Ru (10-10) with a MgO (100) overlayer by r²SCAN+rVV10 (remark: an idealized interface; this method failed its lab check) => ion-clamped inverse interfacial capacitance C_i⁻¹ -0.9 m²/F, frozen-ion interfacial contribution to the equivalent oxide thickness -0.3 Å
hexagonal CdSe (10-10)/BaMg2As2 (10-11) interface by r²SCAN+rVV10 with HSE06 band edges => valence band discontinuity ΔE_v (positive if higher in the film) -0.62 eV, conduction band discontinuity ΔE_c (positive if higher in the film) -0.74 eV
BP (110)/BaAgSb (10-10) interface by r²SCAN+rVV10 with HSE06 band edges => valence band discontinuity ΔE_v (positive if higher in the film) -1.52 eV, conduction band discontinuity ΔE_c (positive if higher in the film) 0.07 eV
amorphous Zr0.7Ta0.3O2.15 on 4H-SiC by r²SCAN with hybrid band edges (remark: a learned potential made the glass; this method failed a lab check: barrier for electrons) => conduction band offset (insulator minus the semiconductor) 0.472 eV